Calculated properties

Ba2 O6 Sn1 Ti1 in Fm-3m, no. 225 by HSE06 -> calculated least direct gap 4.53 eV, calculated band gap with spin-orbit coupling 4.48 eV
CuCd26Se26I in F-43m, element: I by r2SCAN, harmonic -> lowest optical phonon at Γ (negative if imaginary) by r2SCAN 30 cm⁻¹, highest phonon at Γ without the LO shift by r2SCAN 204 cm⁻¹, most imaginary phonon (negative, or 0 if there is none) by r2SCAN 0 cm⁻¹, top of the phonon spectrum by r2SCAN 208 cm⁻¹, mean phonon frequency by r2SCAN 120 cm⁻¹, ratio of the lowest phonon gap's upper edge to its lower (1 if there is no gap) by r2SCAN 1.16
B1 N1 in P6_3/mmc, no. 194 by r2SCAN+rVV10 -> calculated band gap 3.97 eV [measured: band gap = 6.4 eV (hexagonal, approximate)]
Ba2 F1 O3 Y1 in P-42_1m, no. 113, non-spin-polarized by r2SCAN -> density 5.47 g/cm³, cohesive energy 5.99 eV/atom
Ba2 O32 Ta15 in R-3, no. 148 by r2SCAN -> formation energy -3.01 eV/atom
K2 Se1 in Pnma, no. 62 by HSE06 -> magnetic moment 0.00 μB/atom
HfCoH2 in Cmcm by r2SCAN -> magnetic moment 0.00 μB/atom
Co5 K3 O10 in C222_1, no. 20 by r2SCAN+U+rVV10 -> formation energy -1.36 eV/atom
LiCu3AlSbO6 in C2/c, (13-2) surface by r2SCAN -> ionization potential 4.95 eV
Ba2 In1 O6 Pa1 in R-3, no. 148 by r2SCAN -> magnetic moment 0.00 μB/atom
Nb2 O6 Ta1 in Pbcn, no. 60 by r2SCAN -> density 7.26 g/cm³, energy above competing phases 79 meV/atom, cohesive energy 6.98 eV/atom, states at Fermi level 0.33 per eV per atom
O8 Pa3 Tl1 in P-3m1, no. 164 by r2SCAN+rVV10 -> bulk modulus 116 GPa
T2-MgAl2C2 in P-3m1, no. 164 by r2SCAN+rVV10 -> density 2.99 g/cm³, energy above competing phases -40 meV/atom, cohesive energy 5.14 eV/atom
As2 Mg1 Zn1 in P2_12_12_1, no. 19 by r2SCAN -> calculated least direct gap 1.03 eV
Te4 Ti1(111) slab in P4/mcc, no. 124 by r2SCAN+rVV10 -> work function 4.77 eV
Bi2 O4 Sr1 in P2_1/m, no. 11 by r2SCAN+rVV10, with faces that a learned potential relaxed and DFT didn't -> formation energy of a 5 nm particle, from slabs that a learned potential relaxed and DFT didn't -1.765 eV per atom
Al1 Cs1 O4 Sn1 in P2_1, no. 4 by HSE06 -> calculated least direct gap 4.23 eV, calculated band gap with spin-orbit coupling 4.23 eV
As1 Au1 Ca2 in P2_1/m, no. 11, elements: metals by r2SCAN -> energy of the cheapest swap of two unlike atoms 0.89 eV
MnIn31As31Se in R3m by r2SCAN+rVV10 -> magnetic moment 0.00 μB/atom
Ga2 Li2 Ni2 Si1(01-15) slab in R-3m, no. 166, non-spin-polarized by PBEsol -> work function 3.08 eV
Ge1 Te5 Zn4 in Imm2, no. 44 by DD-RSH-CAM with spin-orbit coupling -> calculated excess of the least direct gap over the band gap by DD-RSH-CAM 0.26 eV
Bi1 F2 I1 in P3m1, no. 156 by r2SCAN -> density 6.52 g/cm³, energy above competing phases 131 meV/atom, cohesive energy 3.11 eV/atom
Al3 V1 Zr2 in R-3m, no. 166 by r2SCAN -> formation energy -0.53 eV/atom
B5 Ga18 Gd1 N24 in P1, no. 1 by r2SCAN -> formation energy -0.67 eV/atom
Hg17Te2 in P-3m1 by r2SCAN+rVV10 -> volume 26.9 Å³/atom
Cu2 Ge1 Mg1 O4 in P2/c, no. 13 by HSE06 with spin-orbit coupling -> calculated band gap 2.54 eV
M-Nb2O5 in I4/mmm by r2SCAN -> density 4.44 g/cm³, energy above competing phases 16 meV/atom, cohesive energy 6.74 eV/atom [measured: density = 4.4 g/cm³ (M, X-ray density); Nb2O5 (phase not stated): cohesive energy = 6.85 eV per atom (atomization enthalpy at 298 K, from measured heats, thermochemical cycle)]
orthorhombic NdNiO3(100) slab by r2SCAN -> work function 5.77 eV
Au7 Ir3 Zr5 in I4mm, no. 107 by r2SCAN -> magnetic moment 0.00 μB/atom
Mg45 Sc1 Y12 in R3m, no. 160, H interstitial (H_i) by r2SCAN -> binding energy of one added H atom 1.20 eV, volume that one added H atom takes up -0.3 Å³, change of the cell's net moment with one H atom added 0.00 μB
Cu4 Hf3 Sn4 in I-42m, no. 121 by r2SCAN -> density 9.20 g/cm³, cohesive energy 4.58 eV/atom, states at Fermi level 0.037 per eV per atom
As2 Cs1 Ge2 Ru4 Y1 in P4/mmm, no. 123 by r2SCAN -> formation energy -0.62 eV/atom